Calculated properties

monoclinic zirconium dioxide, vacancy-Nb pair (Va<sub>O</sub>–Nb<sub>Zr</sub>), charge -2, spin 1/2, on the O site with 4 Zr at a mean 2.21 Å, about C1 symmetry, nucleus: Zr with 6 O at 2.02 to 2.35 Å, 3.13 Å from the atom with the most spin / r2SCAN on HSE06 geometries (remark: hardly checked against measurements for such a metal; the isotropic part is numerically unsure by about 3 MHz; the isotropic part lacks core polarization; in a test radical the isotropic part was over 25% off the all-electron value) / isotropic ⁹¹Zr hyperfine coupling a 9.79 MHz